1. AlClF* → AlCl* + F* on Al/Rh-terminated RhAl(110): optB88-vdW//rev-vdW-DF2 (remark: the same calculation in rev-vdW-DF2 missed its lab check) activation barrier from the adsorbed reactant 0.82 eV